First-principles data

We ran PBE on SnGeO2S2 (Cmmm) and found that its a is 6.667 Å, its unit-cell edge length b is 8.427 Å, its lattice parameter c is 3.405 Å, its calculated density is 4.991 g/cm³ and its average nearest-neighbor distance is 2.150 Å.
We ran PBE on Sn3GeSi2N8 (Pm, monoclinic) and found that its a is 8.366 Å, its unit-cell edge length b is 3.204 Å, its lattice parameter c is 8.430 Å, its calculated density is 5.042 g/cm³, its average nearest-neighbor distance is 1.847 Å and its cell angle beta (conventional cell) is 119.5 °.
When Mg4S3Te (Pm, monoclinic) is calculated with r²SCAN, the a is 9.725 Å, the unit-cell edge length b is 4.173 Å, the lattice parameter c is 9.896 Å, the calculated density is 2.660 g/cm³, the average nearest-neighbor distance is 2.494 Å and the cell angle beta (conventional cell) is 93.72 °.
We ran PBEsol on HgZnSe2 (P3m1) and found that its a is 4.145 Å, its lattice parameter c is 6.877 Å, its calculated density is 6.880 g/cm³, its average nearest-neighbor distance is 2.503 Å, its shortest Se nearest-neighbour distance is 2.442 Å and its longest Se bond length in the first coordination shell is 2.628 Å.
We ran PBE on FeCoNi2B4 (Pmm2, orthorhombic) (Pmm2 ordering, 40% unlike pairs) and found that its a is 2.918 Å, its unit-cell edge length b is 2.986 Å, its lattice parameter c is 7.320 Å, its calculated density is 7.171 g/cm³ and its average nearest-neighbor distance is 1.954 Å.
We ran PBEsol on NaLaZr2O6 (Imm2, orthorhombic) (+3.6% (001) biaxial strain) and found that its a is 5.990 Å, its unit-cell edge length b is 8.346 Å, its lattice parameter c is 5.571 Å, its calculated density is 5.251 g/cm³, its average nearest-neighbor distance is 2.154 Å and its shortest La nearest-neighbour distance is 2.346 Å.
When YInGaN3 (I4mm, tetragonal) is calculated with PBE, the a is 3.381 Å, the lattice parameter c is 13.48 Å, the calculated density is 6.802 g/cm³ and the average nearest-neighbor distance is 2.136 Å.
We ran PBEsol on NbMoCo4 (F-43m, cubic) and found that its a is 6.581 Å, its calculated density is 9.894 g/cm³, its average nearest-neighbor distance is 2.458 Å, its shortest Nb nearest-neighbour distance is 2.729 Å and its longest Nb bond length in the first coordination shell is 2.850 Å.